compound	symmetry	system	functional	remark	result
MgLa2CBi	P4/mmm	magnesium-site cadmium, 1 out of 6	PET-MAD-S 1.6 (machine-learned potential)	-	substitution energy E_sub 0.7 eV
K2NiF4-type dicalcium silicate	-	calcium-site erbium, 1 out of 10	mTASK	-	M_tot per cell 2.031 μB; largest atomic spin magnetic moment 2.207 μB
Pt2B	-	thin film exposing the (010) face, thickness ≈ 8 Å, Ni substituted for the outermost Pt	hybrid DFT (HSE06)	-	work function 4.8 eV
YIrZn4	F-43m	neutral Ir-on-Y antisite, 24-atom cell, from the pure elements	DFT (r2SCAN)	doubtful	formation enthalpy 3.8 eV
L12 MnPt3	-	platinum-site iridium, Ir doping level: 16.7%	vdW-DF-cx	-	DOS near EF (about ±0.4 eV) 0.870 states/eV per atom; spin polarisation in the vicinity of the Fermi level 40.71 %; M_tot per cell 7.743 μB; largest atomic spin magnetic moment 3.619 μB
Zr3InC	Cmcm	Sn substituting for In, 1 in 6	r2SCAN-L	doubtful: it includes the strain energy of another functional's geometry	substitution energy E_sub -0.6 eV
Ru2RhAl3	P4/mmm	(110) surface, 8.4 Å film	WC	-	work function 4.7 eV
YSc4In3N8	P2/m	neutral scandium vacancy (site 2 of 2), simulation box of 32 atoms	hybrid DFT (HSE06)	doubtful	M_tot per cell 3 μB